Computed values

## [Cu(C3H5NO2S)(H2O)]- (solvent: water), distorted T-shaped, singlet, ligand bound by 1 amine N and 1 thiol S; ligand, in any protonation state: L-cysteinate
B3LYP-D4/C-PCM with no outer waters results
Cu–N_amine bond distance: 2.189 Å
bond length from Cu to the ligand's thiol S: 2.209 Å
Cu–O(water) bond distance: 2.038 Å

## [Cu(C3H10N2)(H2O)]⁺ cation in water, distorted trigonal planar, singlet, ligand bound by 2 amine N; ligand, in any protonation state: 1,3-diaminopropane
B3LYP-D4/C-PCM with no outer waters results
Cu–N_amine bond distance: 2.052 Å
Cu–O(water) bond distance: 2.045 Å

## [Cu(C3H5NO2S)(H2O)3] dissolved in water, square pyramidal, doublet, ligand bound by 1 amine N and 1 thiol S; ligand, in any protonation state: L-cysteinate
B3LYP-D4/C-PCM with no outer waters results
Cu–N_amine bond distance: 2.018 Å
bond length from Cu to the ligand's thiol S: 2.290 Å
shortest Cu–OH2 bond length: 2.063 Å
length of the longest copper–water bond: 2.320 Å